Calculated properties

## gas-phase reaction TaCl4(NHiPr) → TaHCl4 + HN=CMe2
r2SCAN-D4//PBE0-D3(BJ) results
remark: not checked against measurements
reaction enthalpy at 298 K: 194.4 kJ mol⁻¹

## polar orthorhombic HfO2 (space group Pca2₁), (111) film at 0% biaxial strain, uniform polarization reversal with the polar and spacer layers swapping roles
HSE06 on r2SCAN+rVV10 geometries results
remark: not checked against measurements; may be too low, as this method's own top may lie elsewhere; another path to the same state is lower
ΔE_sw (switching barrier): 57.2 meV per formula unit

## CH3C(CH)O* dissociation to CH3C(C)O* + H* at the (0001) surface of cobalt
rev-vdW-DF2 results
remark: this method missed its lab check
barrier height from the adsorbed reactant to the transition state: 0.66 eV

## a 6-atom Ta cluster on bare TiN(111), ending in Ti, unreacted with the surface
r2SCAN+rVV10 results
remark: this method missed its lab check; a larger cell may hold a lower, longer shape; the slab's magnetism may be an artefact
energy of the heaped or upright form less the flat-lying form: -0.40 eV

## gas-phase reaction GaFCl2 → GaFCl + Cl
CCSD(T)//PBE0-D3(BJ) results
remark: not checked against measurements
bond dissociation enthalpy, ΔH_298: 403.7 kJ mol⁻¹

## a-InGaZnO (In:Ga:Zn = 4:1:1), O atom (bonded to 1 In and 2 Zn; 3.17 Å from the defect) at interstitial H (charge -1; as H on metal; nearest metals Zn at 1.7 Å, In at 2.1 Å, Ga at 2.2 Å, In at 3.2 Å and In at 3.7 Å)
r²SCAN results
remark: such values missed their lab check; a learned potential made the glass; usually not the lowest form at this charge; includes a lasting rearrangement of the glass
oxygen-17 quadrupolar coupling C_Q: 3.58 MHz
electric field gradient asymmetry parameter: 0.77

## hydroxylated monoclinic ZrO2(-111), with 4.5 bridging OH per nm², carrying the product of O-H* + RuO4 → O-RuO3(OH)*, reaction RuO3(OH)* + H2 → (RuO3(OH)·H2)* (with its H-H bond parted), 1.33 nm² cell, gas at 10 Pa
transition-state theory on HSE06-D3(BJ)//r2SCAN+rVV10 results
remark: not checked against measurements
log10 of the site-normalized net reaction rate in s⁻¹ at 150 °C, with competing channels neglected: 2.1
log10 of the site-normalized net reaction rate in s⁻¹ at 250 °C, with competing channels neglected: 2.2
log10 of the site-normalized net reaction rate in s⁻¹ at 350 °C, with competing channels neglected: 2.3
log10 of the site-normalized net reaction rate in s⁻¹ at 450 °C, with competing channels neglected: 2.4

## 2×1 reconstruction of the clean Ge(001) surface, reaction P (second layer) + Ge (top layer) → P (top layer) + Ge (second layer) (direct exchange between the top two layers; the two bonded atoms swap places directly, with no adatom or vacancy to help), 2.56 nm² cell
r2SCAN+rVV10 results
remark: not checked against measurements
Δ_rE: -0.26 eV
ΔE to the best-site product found: -0.32 eV

## ordered Hf0.5Zr0.5O2 [Pc, monoclinic], missing O atom, an ordered alloy, in its lowest form at each charge
DD-r2SCAN results
remark: not checked against measurements
lowest principal value of the force dipole tensor at defect charge q = 0 (positive when it dilates the crystal): -4.6 eV
second-largest principal component of the elastic dipole tensor for charge state 0 (positive if the defect expands the lattice): -2.5 eV
highest principal component of the elastic dipole tensor, P_max (charge state 0, positive for expansion of the host): -0.5 eV

## the aqueous cleavage of the Ge-Ge bond of GeH3-GeH3 (a cluster model of germanium) by HF2⁻, 3 further explicit waters, etchant at 1 mol/L, direct path with no adduct
r2SCAN-D4/SMD//B3LYP-D4 results
remark: this method missed its lab check; in ωB97M-V/SMD it lies below a neighboring minimum, so is no barrier from that side
TS2 free energy referenced to the free reactants (H-transfer step, T = 25 °C): 134.4 kJ mol⁻¹

## 2H-molybdenum disulfide, Rh on the Mo site
HSE results
remark: less sure for a partly filled d or f shell
(+1/0) CTL above the VBM: 0.28 eV
(+1/0) CTL below the CBM: 1.17 eV
(0/−1) CTL above the VBM: 0.68 eV
(0/−1) CTL below the CBM: 0.77 eV

## the reaction CCH2CHC* → CCHCHC* + H* on Rh(211)
r2SCAN+rVV10//rev-vdW-DF2 results
remark: the same calculation in rev-vdW-DF2 missed its lab check; the slab's lower magnetic state isn't used
barrier height from the adsorbed reactant to the transition state: 0.62 eV

## clean β-Si3N4(0001) surface, band of the skeletal bend at N bonded to two C and Hf (mixed with the skeletal bend at Hf bonded to four N and Si; one mode per cell) at the reacting site after the step Hf(NEtMe)4 → Hf(NEtMe)3* + NEtMe*, 1.5 nm² cell
GGA-PBEsol results
remark: such values missed their lab check in r2SCAN+rVV10; the product may have lower forms
harmonic frequency ω: 400 cm⁻¹

## amorphous InGaZnO4 of low density (4.75 g/cm³), O atom (bonded to 1 In and 2 Zn; 2.84 Å from the defect) at an O vacancy holding two H (charge +2; as one H on metal and a hydroxyl; the missing O was bonded to 1 Ga and 2 Zn; nearest metals Ga at 1.8 Å, Zn at 2.5 Å, Zn at 2.8 Å, In at 3.1 Å and Ga at 3.7 Å)
HSE06 on r2SCAN geometries results
remark: such values missed their lab check; a learned potential made the glass
oxygen-17 quadrupolar coupling C_Q: 5.07 MHz

## splitting of CH2NH2* into CH2* and NH2* on the CoSi2(111) surface with silicon as the outermost layer
RPBE//rev-vdW-DF2 results
barrier height from the adsorbed reactant to the transition state: 0.63 eV

## interstitial H in amorphous In-Zn oxide (In:Zn = 2:1), mean over samples
HISS + transition-state theory with r2SCAN prefactors results
remark: a learned potential made the glass; the activation energy is too high, to judge by measurements
log10 of the effective defect diffusivity in cm²/s at 100 °C, Fermi level at the conduction band minimum, including trapping at charge -1: -19.9
log10 of the effective defect diffusivity in cm²/s at 200 °C, Fermi level at the conduction band minimum, including trapping at charge -1: -16.0
log10 of the effective defect diffusivity in cm²/s at 300 °C, Fermi level at the conduction band minimum, including trapping at charge -1: -13.4
log10 of the effective defect diffusivity in cm²/s at 400 °C, Fermi level at the conduction band minimum, including trapping at charge -1: -11.6

## HF-adsorbed GaN(10-10) (surface density 1.0 HF nm⁻², no preadsorbed species), 0.99 nm² cell
r2SCAN+rVV10 results
remark: from a provisional projection
baseline mean ICOHP per surviving N–Ga back bond, prior to modification, surface N that goes on to bond 1 added H: -7.05 eV
post-modification mean ICOHP of surviving back bonds to Ga at surface N bonded to 1 added H: -5.59 eV

## O2 on unpassivated, bare Ta(110), coverage 0.81 per nm², reacted: split into 2 × O (on Ta), 1 O-O bond opened
RPBE results
remark: the same calculation in r2SCAN+rVV10 missed its lab check
energy change on reactive adsorption of the gas-phase molecule (negative if exothermic): -9.37 eV

## InSb (indium antimonide) [F-43m, cubic], slip by 1/2[1-10] on the (111) plane, in the glide set
r²SCAN results
remark: not checked against measurements
unstable stacking energy, atoms relaxed only perpendicular to the fault plane: 2246 mJ/m²
normalized displacement at the GSFE curve maximum, with atoms relaxed only normal to the fault plane: 0.5
τ_max (relaxed only along the normal): 19.80 GPa

## thermal ALD of molybdenum films on Mo(110) from MoF5, with SiH(CH3)3 as the second reactant, doses: 10 Pa for 2 s then 100 Pa for 10 s, with 5 s purges
a mean-field microkinetic model on r2SCAN+rVV10//rev-vdW-DF2 (worse than guessing on published processes) results
remark: this model missed its lab check; saturation is unsure, as dense layers rebuild the surface; no growth of Mo, with solid C favoured; that may be false, as this functional puts deposition too far uphill
net growth per cycle (GPC) of Mo at 100 °C: 0.00 atoms/nm²
net growth per cycle (GPC) of Mo at 300 °C: 0.00 atoms/nm²
net growth per cycle (GPC) of Mo at 400 °C: 0.00 atoms/nm²

## a Si dangling bond (backed by two Si and one O) with added H near the interface of La-doped HfO2/SiO2 on Si(001), 0.4 Å into the Si from interface 4, the lower (001) face of Si against SiO2
HSE results
remark: one site in one model
net spin magnetic moment in charge state 0: 0.00 Bohr magnetons

## ligand dissociation step Al(CH3CH(CH2)CH3)Cl_ads → AlCl_ads + CH3CH(CH2)CH3_ads on the Al-terminated Al3Ta(110) slab
harmonic transition-state theory on RPBE//rev-vdW-DF2 results
remark: no saddle, and the path may rise further
log10 k_fwd (s⁻¹) at 200 °C: 5.4
log10 k_fwd (s⁻¹) at 300 °C: 6.6
log10 k_fwd (s⁻¹) at 400 °C: 7.5
base-10 logarithm of the per-site reverse rate constant in s⁻¹ at 300 °C and unit coverages: 11.5

## near-interface V_N, Si3N4 on the polar faces of GaN, 1.2 Å into the amorphous Si3N4 from interface 1, the Ga face, (0001), of GaN against Si3N4, at a site bonded to 1 Ga + 2 Si
HSE results
remark: one site in one model; the glass itself may hold the carrier; this method missed its lab check
defect transition level above the valence band of GaN for charge +1 → 0, without lattice relaxation after the transition: 3.62 eV
energy gained by relaxing the defect in charge state 0 from the geometry of charge state +1: 0.91 eV
defect transition level above the valence band of GaN for charge 0 → +1, without lattice relaxation after the transition: 1.87 eV
energy gained by relaxing the defect in charge state +1 from the geometry of charge state 0: 0.85 eV
offset ΔQ of the potential energy minima in the configuration coordinate diagram, +1/0: 2.5 amu^½ Å

## ZrN(100)-supported Mo_6 cluster (bare support), lowest form found, unreacted with the surface
r2SCAN+rVV10 results
remark: this method missed its lab check; the program warned about an electronic state
energy released per atom when isolated adatoms aggregate into the cluster (positive if exothermic): 1.52 eV
E_(N−1) + E_1 − E_N (adsorbed clusters and isolated adatom): 1.75 eV
energy per atom above the bulk-metal reference: 1.78 eV
energy released per atom on forming the adsorbed cluster from free gas-phase atoms (positive if exothermic): 4.21 eV
binding energy relative to separate adsorbed clusters of 4 and 2 atoms (positive if bound): 1.66 eV
binding energy relative to separate adsorbed clusters of 3 and 3 atoms (positive if bound): 3.08 eV

## Hf0.5Zr0.5O2:Ce (Pca2₁, Ce on 25% of cation sites), stress-free, one quasi-random Hf12Zr12Ce8O64 cell, uniform polarization reversal through the tetragonal structure
DFT-LDA results
remark: the same calculation in r2SCAN+rVV10 missed its lab check; real films switch at far lower fields
ideal coercive field from the steepest point of the switching energy profile, forward: 5.6 MV/cm
intrinsic coercive field from the maximum slope of the switching path, backward: 6.4 MV/cm

## gaseous SiMe(OEt)3, name: triethoxy(methyl)silane
binary-encounter-Bethe (BEB) theory on Hartree-Fock orbitals with an ωB97M-V threshold results
remark: not checked against measurements
total ionization cross section at an incident electron energy of 70 eV: 25.0 Å²
total ionization cross section at an incident electron energy of 100 eV: 24.9 Å²
total ionization cross section at an incident electron energy of 200 eV: 20.3 Å²
total ionization cross section at an incident electron energy of 500 eV: 12.2 Å²
total ionization cross section at an incident electron energy of 1000 eV: 7.43 Å²

## Al3N4Y [Cm, monoclinic], Mo on the Y site, an ordered alloy
DD-RSH-CAM results
minimum Mo–N interatomic distance in charge state 0: 1.95 Å
displacement of Mo from the lattice site in charge state 0: 0.24 Å
minimum Mo–N interatomic distance in charge state -1: 2.02 Å
displacement of Mo from the lattice site in charge state -1: 0.26 Å

## O–Cd pair (neutral atoms, isolated), lowest electronic state found, relative to the separate atoms
scalar-relativistic PBE0 results
remark: not checked against measurements
two-body interaction energy at 1.1 Å separation: 33.37 eV
two-body interaction energy at 1.2 Å separation: 19.85 eV
two-body interaction energy at 1.3 Å separation: 11.32 eV
two-body interaction energy at 1.4 Å separation: 5.999 eV
two-body interaction energy at 1.5 Å separation: 2.756 eV
two-body interaction energy at 1.6 Å separation: 0.875 eV

## Al(CH3CH(CH2)CH3)2Cp adsorbed on Al-terminated Al3Ti(110)
detailed balance with unit sticking on rev-vdW-DF2 results
remark: this method missed its lab check on binding energies
log10(k_des/s⁻¹) at 200 °C: 9.9
log10(k_des/s⁻¹) at 300 °C: 11.4
log10(k_des/s⁻¹) at 400 °C: 12.3

## bare GaAs(111)A-(2×2), neutral P atom on As's site, 1.66 nm² cell
HSE06-D3(BJ)//r2SCAN+rVV10 results
remark: r2SCAN+rVV10 missed its lab check
segregation energy from the sixth atomic layer to the second atomic layer (a fourfold site) (negative if favourable): 0.11 eV
segregation energy from the sixth atomic layer to the second atomic layer (a threefold site) (negative if favourable): 0.19 eV
ΔE(6→4), negative when favorable: 0.04 eV

## α-quartz SiO2(0001) with a geminal silanol density of 9.7 nm⁻², C atom (in C12H33HfN4; bonded to 3 H and N; 2.3 Å above the adsorbate-free surface's top heavy atom; one of 2 alike) of reacted Hf(NEtMe)4 (turned into C12H33HfN4 (with H from the slab, on O)), coverage 0.70 per nm²
r2SCAN+rVV10 results
remark: other products may be lower
shortest C–H bond length: 1.09 Å
maximum C–H bond length: 1.10 Å
internuclear distance of the carbon-nitrogen bond: 1.45 Å

## NbAs [I41md], free-standing 0.62 nm diameter [100] nanowire, 6 atoms per repeat, as Nb3As3
PBEsol on rescaled r2SCAN geometries results
DOS at E_F: 0.726 states/(eV atom)